{"compound": "CsCuS4", "space_group": "P212121", "system": "(011) surface, top layer Cs, then S", "method": "r2SCAN+rVV10", "surface energy [J/m²]": 0.27}